Compound  Symmetry  System  Theory  Remark  Result
hydroxylated monoclinic HfO2(-111), with 2.3 terminal OH and 2.3 bridging OH per nm²  -  O atom (in C2CoNO3; bonded to N) of the adsorbed product of the step Co(CO)3(NO) → Co(CO)2(NO)* + CO, coverage 0.76 per nm²  r2SCAN on r2SCAN+rVV10 geometries  the product may have lower forms; less sure, as electrons probably drifted into a level that the hole pulls down  net Bader charge of the core-ionized oxygen atom, core-hole charge included -0.41 e; Bader electrons gained by the adsorbate upon core-hole creation (overestimates the charge transfer) 0.25
hydroxylated α-Al2O3(0001), with 15.3 bridging OH per nm²  -  surface O atom (bonded to 2 Al, and to Al of the adsorbate; level with the adsorbate-free surface's top heavy atom) beside the adsorbed product of the step O-AlMeCl* + O3 → O-AlCl(CH2-OOOH)* (earlier: AlMe2Cl monomer binds at O-H and loses Me as CH4), coverage 0.73 per nm²  r2SCAN on r2SCAN+rVV10 geometries  the product may have lower forms  Bader effective charge of oxygen in the ground state -1.65 e; net Bader charge of the core-ionized oxygen atom, core-hole charge included -0.93 e
alpha-quartz SiO2  P3221  S on O's site next to Zr on Si's site, charge +2, atom: O with 1 Si at 1.71 Å, 1 S at 1.78 Å and 1 Zr at 2.15 Å, 1.6 Å from the defect  r2SCAN  -  ground-state partial charge on oxygen from Bader analysis -1.32 e; change in O Bader charge relative to the perfect crystal 0.30 e
HfZrO$_{4}$ (HZO)  Pc  gallium substituting for hafnium adjacent to carbon substituting for oxygen, polar orthorhombic phase, alternating Hf/Zr (001) layers, charge state +3, O site coordinated by 2 Zr (2.04–2.16 Å) and 1 Hf (2.13 Å)  r2SCAN  -  Bader charge of one O atom 3.9 Å from the defect center -1.34 e; Bader charge of one O atom 5.0 Å from the defect center -1.32 e; Bader charge of one O atom 5.3 Å from the defect center -1.31 e
hydroxylated β-Ga$_{2}$O$_{3}$(010) (5.8 terminal OH/nm², 5.8 bridging OH/nm²)  -  surface O atom (bonded to H and Ga, and to Ti of the adsorbate; 0.4 Å below the adsorbate-free surface's top heavy atom; one of 2 alike) beside the adsorbed product of the step O-H* + TiCl4 → O-TiCl3* + HCl, adsorbate coverage of 0.73 per nm²  r2SCAN on r2SCAN+rVV10 geometries  the product may have lower forms  Bader effective charge of oxygen in the ground state -1.27 e; net Bader charge of the core-ionized oxygen atom, core-hole charge included -0.88 e
monoclinic zirconium dioxide  -  silicon substituting for zirconium adjacent to hafnium substituting for zirconium, q = 0  r2SCAN  -  Bader charge of one O atom 4.2 Å from the defect center -1.30 e; Bader charge of one Zr atom 4.4 Å from the defect center 2.64 e; Bader charge of one Zr atom 4.6 Å from the defect center 2.67 e
fluorinated wurtzite ZnO(10-10) slab, 11.9 F per nm²  -  surface O atom (bonded to 3 Zn; 2.8 Å below the adsorbate-free surface's top heavy atom; one of 2 alike) beside reacted SiHCl3 (split into Cl2HSi (on O) and Cl (on Zn)), adsorbate coverage of 0.75 per nm²  r2SCAN on r2SCAN+rVV10 geometries  the surface is metastable, as it has a lower form; other products may be lower  Bader effective charge of oxygen in the ground state -1.25 e; net Bader charge of the core-ionized oxygen atom, core-hole charge included -0.77 e; CLS_max − CLS_min for O 1s over like atoms (initial state) 0.22 eV
(0001)-oriented hexagonal La$_{2}$O$_{3}$ with a hydroxylated surface carrying 10.0 OH sites per nm²  -  surface O atom (bonded to H and 2 La, and to Al of the adsorbate; 0.2 Å above the adsorbate-free surface's top heavy atom) beside the adsorbed product of the step O-AlCl2* + H2O → O-AlCl(OH)* + HCl (earlier: AlCl3 monomer binds at O-H and loses Cl as HCl), adsorbate coverage of 0.83 per nm²  r2SCAN on r2SCAN+rVV10 geometries  one of several forms of this termination; the surface is metastable, as it has a lower form; the product may have lower forms; a little less sure, as it converged slowly  net Bader charge of the core-ionized oxygen atom, core-hole charge included -0.88 e